Compound & System & Theory & Remark & Result \\
\hline
the first intermediate in the aqueous cleavage of the Zr-O bond of Zr(OH)3-OZr(OH)3 (a cluster model of ZrO2) by HF & 6 further explicit waters, etchant at 1 mol/L, a path on which the metal first binds the new group; at this point: with the bond whole and a new group other than water on the metal & B3LYP-D4/C-PCM & - & Zr-O bond distance (bond to the leaving group) 1.967 angstrom; d(Zr–F) of the new bond 2.047 angstrom; angle of the new bond relative to the bond to the leaving group 163 deg \\
CuAu-I Ga$_{0.5}$Al$_{0.5}$As & Re dopant on an Al site, ordered alloy, under the most favorable growth conditions for the defect, Δμ_Re = 0 eV and Δμ_Al = -1.09 eV relative to the elemental phases & r2SCAN with HSE06 band edges & the defect may not keep this charge in a larger cell; not checked against measurements & energy of formation for net charge +3 with the electron chemical potential at the VBM 2.46 eV; energy of formation for net charge -2 with the electron chemical potential at the VBM 6.56 eV; energy of formation for net charge -3 with the electron chemical potential at the VBM 8.89 eV \\
InAs:Ca (F-43m, [Ca] = 1.1×10²¹ cm⁻³, 6.25% of the In sublattice) & periodic doping, neutral charge state, lattice vectors held at pristine r2SCAN+rVV10 values, SOC off & TASK on r2SCAN geometries & not checked against measurements & depth of E$_F$ below the valence-band edge for rigid undoped-host bands with the same hole count 0.292 eV; DOS(E$_F$) of the pristine host under equivalent rigid-band hole doping 6.1e+21 per eV per cm³ \\
near-interface H interstitial in Si$_3$N$_4$/Si(111) & depth 0.3 Å in Si (interface 1), bonded to 1 N in charge state +1 and to 1 Si in charge state -1 & HISS & one site in one model; one charge is only metastable; its depth differs with its charge; the same calculation in HSE06 missed its lab check & +1/0 CTL with respect to the VBM of Si 1.78 eV; +1/-1 CTL with respect to the VBM of Si 1.72 eV \\